DFT results

[LAK] PdMn [Pm3̄m, #221] (remark: not the ground state): density of states N(E) averaged over approximately EF ± 0.2 eV = 0.434 states/eV per atom, Fermi-surface average of vF = 7.494 10⁵ m/s, spin polarization near EF = -38.02 %, largest atomic spin magnetic moment = 4.224 Bohr magnetons [experiment: PdMn (CuAuI type, P4/mmm): ordered moment 4.4 μB (for Mn, 298 K, neutron diffraction)]
[DFT (PBE)] WZrC [P3m1, #156], fixed TiWC cell: density of states N(E) averaged over approximately EF ± 0.2 eV = 0.625 states/eV per atom, Fermi-surface average of vF = 2.565 10⁵ m/s
[DFT-LDA] Ti4O5 [I4/m]: density of states N(E) averaged over approximately EF ± 0.2 eV = 0.445 states/eV per atom
[DFT (PBE)] SiGe [P6₃/mmc, #194]: density of states N(E) averaged over approximately EF ± 0.2 eV = 0.369 states/eV per atom, Fermi-surface average of vF = 11.36 10⁵ m/s, E − E(Cm) = 325.3 meV/atom
[DFT (PBE)] Zr₄HfN₅ [R3̄m, #166]: density of states N(E) averaged over approximately EF ± 0.2 eV = 0.354 states/eV per atom
[DFT-LDA] SiPb [I4̄m2, #119], fixed SiSn cell: density of states N(E) averaged over approximately EF ± 0.2 eV = 0.406 states/eV per atom, Fermi-surface average of vF = 12.90 10⁵ m/s
[DFT-LDA] Sn [P63/mmc] (remark: doubtful): density of states N(E) averaged over approximately EF ± 0.2 eV = 0.035 states/eV per atom
[DFT (PBE)] TaSiC₂ [P3m1, #156], (0001) biaxial strain, ε = +2.25%: density of states N(E) averaged over approximately EF ± 0.2 eV = 0.191 states/eV per atom, ΔE vs. the undeformed cell = 14.93 meV/atom, mean in-plane stress (negative in compression) = 8.386 GPa
[r2SCAN meta-GGA] NbZrHfN₃ [P3m1, #156], uniaxial strain ε = +4.5% along [0001]: density of states N(E) averaged over approximately EF ± 0.2 eV = 0.334 states/eV per atom
[PW91] MnMo [Cmmm, #65], uniaxial strain ε = -0.5% along [100]: density of states N(E) averaged over approximately EF ± 0.2 eV = 0.992 states/eV per atom, Fermi-surface average of vF = 4.317 10⁵ m/s, spin polarization near EF = 38.39 %, largest atomic spin magnetic moment = 1.529 Bohr magnetons
[DFT (PBEsol)] Cd₆As₃Sb [R3̄m, #166]: density of states N(E) averaged over approximately EF ± 0.2 eV = 0.261 states/eV per atom
[DFT (PBE)] Ni3AuIn2 [I4mm]: density of states N(E) averaged over approximately EF ± 0.2 eV = 0.662 states/eV per atom